First-principles data

OFR2 predicts that CoLi3O4 (space group Cmmm, #65) (remark: not the ground state) has a total magnetic moment per atom of 0.25 μB/atom.

Experiment gives unstrained Fe3Al (Fm-3m) a saturation moment per atom of 1.3 μB. TASK predicts that Fe3Al (triiron aluminide) (space group Fm-3m, #225) (under biaxial strain of +2% in the (001) plane) has a total magnetic moment per atom of 1.95 μB/atom.

HSE gives Na3MnH6 (space group R-3) (-3.6% biaxial strain in the (11-20) plane, other dimensions held) a total magnetic moment per atom of 0.20 μB/atom.

r²SCAN predicts that ScMnRuSi2 (space group I-4m2) has a total magnetic moment per atom of 0.57 μB/atom.

GGA-PBEsol predicts that CdNiCo2N (space group P4/mmm, #123) (in the unit cell of Co2NiZnN) has a total magnetic moment per atom of 0.23 μB/atom.

GGA-PBEsol predicts that NiPt2Fe (space group P4/mmm, #123) (under biaxial strain of -0.5% in the (001) plane) has a total magnetic moment per atom of 1.17 μB/atom.

LAK gives Heusler InPd2Mn a total magnetic moment per atom of 1.11 μB/atom.

r²SCAN predicts that Rh2FeHf3 (space group P4/mmm, #123) (remark: doubtful) has a total magnetic moment per atom of 0.22 μB/atom.

HSE predicts that In2Co2LaB (space group P4/mmm, #123) has a total magnetic moment per atom of 0.44 μB/atom.

PBEsol+SOC gives NiPt7 (space group Fm-3m, #225) (under biaxial strain of +2% in the (001) plane) (remark: doubtful) a total magnetic moment per atom of 0.17 μB/atom.

r²SCAN+SOC gives SrMn2F6 (space group P-31m) a total magnetic moment per atom of 1.11 μB/atom.

GGA-PBEsol gives PtNb2V (space group P42/mmc, #131) a total magnetic moment per atom of 0.07 μB/atom.